Simulation summary

* Au1 C12 Cl8 N5 O3 (No. 5): r2SCAN+D3(BJ) (remark: doubtful: it includes the strain energy of another functional's geometry) E_f 0.00 eV/atom
* Ba7 O2 Y3 (No. 65): HSE06 (remark: doubtful: it includes the strain energy of another functional's geometry) E_f -0.53 eV/atom